Crystal; Space group; System; Theory; Remark; Result
MgNiO₂; R3̄m, #166; neutral nickel vacancy defect; r²SCAN+U; -; net moment change per monovacancy (ΔM_vac) 4 μB
Y2Rh3Al; R-3m; (11-23) surface; r²SCAN+rVV10; -; γ_surf 1.91 J m⁻²
Ba₂Pb(AsO₄)₂; R3̄m, #166; (101̄1) facet; GGA-PBEsol; perhaps lowered by a distortion; γ_surf 0.83 J m⁻²
orthorhombic CaZrO₃; Pnma, #62; -; a search for hops corrected in HSE06 (with a learned potential, which alone relaxed some or all structures); here with no correction for the supercell's size; activation energy for oxygen migration in all three dimensions by the vacancy mechanism, calculated with HSE06 0.60 eV
Ho2Ni2Al; Immm; -; r²SCAN; -; volume 18.2 Å^3/atom
Na2NiSnO4; P2/m; -; r²SCAN+U; -; magnetic moment per atom 0.00 Bohr magnetons per atom
Hf5Si3; P63/mcm; -; r²SCAN; -; volume 18.3 Å^3/atom
Cr2NbO8; C2/m; (110) surface; r²SCAN+rVV10; perhaps lowered by a distortion; γ_surf 0.49 J m⁻²